Simulation summary

Calculations on a surface O atom (bonded to Ga and In, and to Zr of the adsorbate; 0.4 Å below the adsorbate-free surface's top heavy atom) beside the adsorbed product of the step O-Zr(C5H5)(NMe2)2* + H2O → O-Zr(C5H5)(NMe2)(OH)* + HNMe2 (earlier: ZrCp(NMe2)3 binds at O-H and loses NMe2 as HNMe2) on amorphous InGaZnO4 with 6.9 OH groups/nm² (adsorbate coverage of 0.86 per nm²) with r2SCAN+rVV10 (remark: one small patch, and a learned potential made the glass; the surface is metastable, as it has a lower form; the product may have lower forms) yield a bond length O-Ga of 1.92 Å, a bond length O-In of 2.07 Å and a bond length O-Zr (to the adsorbate) of 2.08 Å.

With r2SCAN+rVV10, we obtain for a surface O atom (bonded to Ga, and to Si of the adsorbate; level with the adsorbate-free surface's top heavy atom) beside the adsorbed product of the step O-H* + Si2Cl6 → O-Si(SiCl3)Cl2* + HCl (SiCl3 = trichlorosilyl) on OH/H-terminated GaAs(110) (one OH on each top-layer Ga, one H on each top-layer As) (adsorbate coverage of 0.74 per nm²) (remark: the surface is metastable, as it has a lower form; the product may have lower forms) a bond length O-Ga of 1.85 Å and a bond length O-Si (to the adsorbate) of 1.58 Å.